Simulation summary

[PBEsol on HSE06 geometries] HfO2/SiO2 on Si(001) (model 2), Si dangling bond (backed by two Si and one O) (charge 0; spin moment 1 μB; 0.6 Å into the Si from the Si/SiO2 interface at the channel's lower face; nearest its centre are Si at 0.0 Å, O at 1.6 Å and Si at 2.3 Å) in a stack (remark: atoms' shifts narrowly missed their lab check; one small model of the interface): initial-state Si 2p binding-energy shift caused by the defect (mean over 2 atoms 4.2 Å from the defect's centre) = 0.01 eV
[rev-vdW-DF2] an adlayer of N(CH3)2 on Si-terminated C54-TiSi2(111), 1.36 nm² cell (remark: the surface itself rearranges; may be far too high, as forms that rebuild the surface were set aside): work function (6.6 per nm²) = 3.28 eV, mean Bader charge per adsorbate (6.6 per nm²) = -0.77 e, work function (7.3 per nm²) = 3.17 eV, mean Bader charge per adsorbate (7.3 per nm²) = -0.78 e, work function (8.1 per nm²) = 3.04 eV, mean Bader charge per adsorbate (8.1 per nm²) = -0.79 e
[ωB97M-V//ωB97X-D3(BJ)] the gas-phase dissociation HfH2Cl2⁻ → HfHCl2 + H⁻ (remark: not checked against measurements): dissociation energy at 0 K = 3.45 eV
[ωB97M-V//ωB97X-D3(BJ)] gas-phase reaction between GeCl4 and SiCl3 yielding GeCl3 and SiCl4 by abstraction (remark: this method missed its lab check on activation energies): activation enthalpy at 298 K (from separated reactants, doublet path) = 26.9 kJ/mol
[r2SCAN meta-GGA] an O vacancy with added H near the interface of amorphous Al2O3 on amorphous InGa3Zn2O8, 0.3 Å into the amorphous InGa3Zn2O8 from interface 1 (remark: one site in one model; includes a wider rearrangement of the stack; a lower structure may be missing; the passivant doesn't stay bonded at the defect; its depth differs with its charge; not checked against measurements): binding energy (positive if bound) relative to interstitial H 5.5 Å into the amorphous InGa3Zn2O8 (Fermi level at the VBM of amorphous InGa3Zn2O8) = 0.01 eV, binding energy (positive if bound) relative to interstitial H 5.5 Å into the amorphous InGa3Zn2O8 (Fermi level at mid-gap of amorphous InGa3Zn2O8) = 0.01 eV, binding energy (positive if bound) relative to interstitial H 5.5 Å into the amorphous InGa3Zn2O8 (Fermi level at the CBM of amorphous InGa3Zn2O8) = 0.01 eV
[r²SCAN-D4/SMD//B3LYP-D4 with 12 explicit outer waters] protolytic equilibrium [Ga(OH)3(H2O)2] ⇌ H⁺ + [Ga(OH)4]⁻ + H2O in aqueous medium (remark: the same calculation in ωB97M-V/SMD missed its lab check; the method's mean absolute error on like measurements is 2.6 log units): pKa at 25 °C = 4.6
[RPBE on r²SCAN geometries] HCl-modified H:Si(100)-(2×1) (1.7 added HCl/nm², originally one H per dimer atom), recoil ejection of SiH2 from the surface, COM kick to SiH2 along the outward normal, 2 Si-Si bonds to slab, group's Si at depth 1.82 Å from topmost atom, A_cell = 1.18 nm², T = 0 K (remark: the same calculation in r2SCAN missed its lab check on differences between elements' cohesive energies): frozen-atom removal energy (to take neutral SiH2 far away with every atom frozen) = 4.39 eV
[r²SCAN+rVV10] O-precovered Ru(0001) (θ_O = 0.25 ML, hcp hollows, 2×2) with F adsorbed at 23.8 atoms/nm², A = 1.01 nm² per surface cell (remark: a rebuilt layer, which a real surface needn't reach): mean Bader charge (added F bonded to 2 Ru, with at least one of those over 0.6 Å above it) = -0.63 e, mean F-Ru bond length (added F bonded to 2 Ru, with at least one of those over 0.6 Å above it) = 2.026 Å